Simulation summary

## Sc5Ge2Te2 in Cmce, No. 64, neutral vacant Te site, 36-atom host supercell, chemical potentials taken from the elemental phases
HSE06 results
remark: doubtful: it includes the strain energy of another functional's geometry
defect formation energy: 4.12 eV

## BaCo2Si2 in I4/mmm, No. 139
r²SCAN results
volume: 18.7 Å³/atom

## PbSnS2 in P1, No. 1, Br incorporated on the S sublattice (site 2 of 6), 1/12 substitution
HSE06 results
calculated gap between filled and empty levels: 0.000 eV

## hexagonal promethium oxide, neutral vacant O site (4-fold site), 30-atom simulation cell, O-rich chemical potentials
optB88-vdW results
remark: doubtful: it includes the strain energy of another functional's geometry
defect formation energy: 6.97 eV

## Ti5Si3 in P63/mcm, Cd substituting for Ti (15-fold site), 1 in 20
HSE06 results
density of states within about 0.4 eV of the Fermi level: 0.413 states/eV per atom

## La2Pd4BiSb3 in P-4m2, neutral Sb interstitial, 30-atom cell
r²SCAN results
largest shift of a host atom: 1.308 Å

## Ca3Al2Si2 in Immm, (010) surface, 8.9 Å film
r²SCAN results
work function: 3.35 eV

## SrPbHf2O6 in Amm2, Bi substituting for Hf, 1 in 6
r²SCAN results
net spin moment of the cell: 1 μB
largest spin moment on one atom: 0.173 μB

## CuInSn in F-43m, (110) surface, 4.5 Å film
PBEsol results
surface energy: 0.73 J/m2

## ordered PdGe0.5Si0.5 in P4mm, No. 99
r²SCAN results
energy of formation: -0.39 eV/atom

## ordered Mg2Si0.25Sn0.75, film, in (111) orientation,, thickness ≈ 12 Å, Zn substituted for the outermost Mg
HLE16 results
remark: doubtful
work function: 5.08 eV

## SrCuBi in P-6m2, No. 187, Te incorporated on the Bi sublattice, 1/8 substitution
MN12-SX results
density of states within about 0.4 eV of the Fermi level: 0.201 states/eV per atom

## La3Pt2CuIn3 in P-62m
r2SCAN+rVV10+SOC results
calculated band gap: 0.00 eV

## Pd2AuZn(110) surface in Fm-3m, No. 225, d_slab = 8.8 Å
HSE06 results
calculated band gap: 0.00 eV

## LaAuGaAl2, film, in (100) orientation,, ~9 Å thick ({100} of the parent tetragonal lattice), outermost Al replaced by Sn
HSE06 results
calculated band gap: 0.00 eV

## InAlPSb in Cc, (010) surface, 17.0 Å film
TASK results
electron affinity: 3.51 eV

## Sn5Si in Cmc21, No. 36
r²SCAN results
volume: 35.1 Å³/atom

## Ba2Rh3IrSn4 in P-4m2, Sb substituting for Sn (site 2 of 3), 1 in 16
r²SCAN results
lattice constant a: 4.615 Å
lattice constant c: 10.94 Å
mean distance from the doped site to its 4 nearest neighbours: 2.663 Å
change in volume per atom: -0.040 %

## zirconia(010) surface in C2/m, No. 12, d_slab = 7.4 Å
PBEsol results
surface energy: 1.42 J/m2
experimental value: ZrO2 (phase not stated): mean surface energy 0.6 J/m²

## lanthanum orthoantimonate in C2/c, No. 15
HSE06 results
calculated band gap: 4.27 eV

## silver gallium telluride(11-20) surface in R3m, No. 160, d_slab = 6.7 Å
rMS-RPBEl results
ionization energy: 4.99 eV

## PdGeS3 in Cmc21, sheet, 2 layers
HSE12 results
calculated band gap: 2.17 eV

## Al2CS in I-42d, (110) surface, 8.9 Å film
PET-OMat-S+D3(BJ) (machine-learned potential) results
surface energy: 1.80 J/m2

## In5AlN3P3 in P3m1, No. 156, neutral interstitial F, 36 atoms/cell
PBEsol results
density of states within about 0.4 eV of the Fermi level: 0.124 states/eV per atom

## NbPd14Ag in P4/mmm, No. 123
r²SCAN results
lattice constant a: 5.594 Å
lattice constant c: 7.748 Å

## ScTaN2 in P63/mmc, V substituting for Sc, 1 in 8
PBEsol results
substitution energy: 2.89 eV

## kesterite copper zinc germanium sulfide in I-4, No. 82, Mn incorporated on the Cu sublattice (site 1 of 2), 1/8 substitution
PBEsol results
calculated gap between filled and empty levels: 0.000 eV

## BaPtPd2Ga4 in R-3m, No. 166, neutral interstitial N, 32 atoms/cell
HSE06 results
density of states within about 0.4 eV of the Fermi level: 0.297 states/eV per atom

## Ta8Nb in I4/mmm, (110) surface, 20.9 Å film
r²SCAN results
work function: 4.84 eV

## chalcopyrite AgInSe2 in I-42d, Zn substituting for In, 1 in 8
r²SCAN results
lattice constant a: 6.090 Å
lattice constant c: 11.88 Å
mean distance from the doped site to its 4 nearest neighbours: 2.461 Å
change in volume per atom: -1.887 %

## ZnTe in F-43m, Cr substituting for Zn, 1 in 16
r2SCAN+rVV10 results
net spin moment of the cell: 4 μB
largest spin moment on one atom: 3.823 μB

## PdZn8 in I4/mmm, neutral H interstitial, 27-atom cell
HSE06 results
density of states within about 0.4 eV of the Fermi level: 0.208 states/eV per atom